First-principles data

Calculations on KOsO3 (Cmmm) with r²SCAN yield a maximum magnetic moment on an individual atom of 0.61 Bohr magnetons, a spontaneous magnetization of 0.00 T and a min(E_non-FM) − EFM of -75.1 meV per magnetic atom.
With r²SCAN, we obtain for Ta4C5 (I4/m) (remark: the magnetic order is undecided) a maximum magnetic moment on an individual atom of 0.23 Bohr magnetons, a spontaneous magnetization of 0.00 T, an absolute value of the spin polarization at EF of 0.00 % and a min(E_non-FM) − EFM of -4 meV per magnetic atom.
With HSE06+D3, we obtain for Nd2Se3 (Pnma) (remark: 4f levels left out) a computed band-gap energy of 0.97 eV. Measurements on Nd2Se3 (I-43d) find a band gap of 1.6 eV.
Calculations on the (001) surface of Be11Al2Si11P24 (P1) with r²SCAN yield a γ_surf of 1.08 J/m^2.
With r²SCAN+rVV10, we obtain for GdCu16Cd8Sn7Te23S8I (P1) a density of 5.90 g cm⁻³, a ΔE vs. competing phases of 68 meV atom⁻¹ and a cohesive energy per atom of 3.29 eV per atom.
Calculations on the orthorhombic YF3(111) surface with r²SCAN yield a γ_surf of 0.79 J/m^2.
With r²SCAN, we obtain for Li3Ti3W5Os5Ir3Si8 (Amm2) a B0 of 223 GPa.
With r²SCAN+U+rVV10, we obtain for MgMo3F20 (P21/c) a density of 3.51 g cm⁻³ and a ΔE vs. competing phases of 61 meV atom⁻¹.
Calculations on MgRuRhIrGeSi (Pnma) with r²SCAN yield an enthalpy of formation of -0.52 eV per atom.
With r²SCAN, we obtain for La4Ru12Rh3As49 (R-3) a computed band-gap energy of 0.09 eV.
With r²SCAN, we obtain for Gd2Ti2O5Se2 (I4/mmm) a volume per atom of 16.0 Å3/atom.
With HSE, we obtain for Hf5Mo3O19 (P-1) a computed direct gap Eg^dir of 3.16 eV.